Compound & Case & Theory & Remark & Quadrupole coupling C_Q of ⁶⁷Zn [MHz] \\
\hline
amorphous InGaZnO4 of low density (5.53 g/cm³) & Zn atom (bonded to 5 O at 1.95 to 2.31 Å), defect-free, quenched sample 2 & HSE06 on r2SCAN geometries & such values missed their lab check; a learned potential made the glass & -23.6 \\